Simulation summary

RbY₂InSe₄ [R-3m, rhombohedral]; DFT-HSE06; theoretical E_gap 1.84 eV